vdW-DF3-opt1 predicts that V3Ni2 [I4/mmm] (-1% uniaxial strain along [001]) has a near-Fermi-level density of states (DOS, window half-width ≈ 0.2 eV) of 0.933 states/eV per atom, a strain-induced change in total energy of 1.245 meV/atom and a σ_uniaxial (tensile > 0) of -3.102 GPa.

DFT-HSE06 gives AgCu [Pm-3m] (in the unit cell of PdCu) a near-Fermi-level density of states (DOS, window half-width ≈ 0.2 eV) of 0.230 states/eV per atom and an avg. Fermi velocity vF of 15.46 10⁵ m/s.

SG4 predicts that V3WRu2 [P4/mmm] has a near-Fermi-level density of states (DOS, window half-width ≈ 0.2 eV) of 0.964 states/eV per atom.

WC predicts that CaZnSn [C2/m] has a near-Fermi-level density of states (DOS, window half-width ≈ 0.2 eV) of 0.367 states/eV per atom.

DFT-r2SCAN gives PdAl2 [Fm-3m] (under biaxial strain of +2.4% in the (001) plane) a near-Fermi-level density of states (DOS, window half-width ≈ 0.2 eV) of 0.372 states/eV per atom, an avg. Fermi velocity vF of 10.88 10⁵ m/s, a strain-induced change in total energy of 9.367 meV/atom and an average in-plane stress (tensile positive) of 3.463 GPa.

optB88-vdW gives HfTaSe2Te2 [P-3m1] a near-Fermi-level density of states (DOS, window half-width ≈ 0.2 eV) of 0.482 states/eV per atom.

optB86b-vdW predicts that TaNbW2 [Imm2] has a near-Fermi-level density of states (DOS, window half-width ≈ 0.2 eV) of 0.652 states/eV per atom and an avg. Fermi velocity vF of 6.044 10⁵ m/s.

DFT-r2SCAN gives BaRh2Ga3 [P6/mmm] a near-Fermi-level density of states (DOS, window half-width ≈ 0.2 eV) of 0.691 states/eV per atom.